Calculated properties

Crystal & Case & Theory & Remark & Mean energy of the third-lowest Ti d level in the conduction band (above the valence band edge) [eV] & Bottom of the third-lowest Ti d level in the conduction band (above the valence band edge) [eV] & Top of the third-lowest Ti d level in the conduction band (above the valence band edge) [eV] & Filling of the third-lowest Ti d level in the conduction band [%] & Share on Ti of the third-lowest Ti d level in the conduction band [%] \\
\hline
zinc-blende SiC (3C, F-43m) with 6.25% Ti substitution on the Si sublattice (3.0×10²¹ dopants/cm³) & periodic neutral impurities, r2SCAN lattice of the undoped host, spin-orbit coupling neglected & HSE06 on r2SCAN geometries & not checked against measurements & 4.98 & 4.70 & 5.36 & 0.0 & 48 \\